Computed values

According to BEEF-vdW, Lu₂BiSbO₈ (C2, monoclinic) has a volume of 13 Å³ per atom.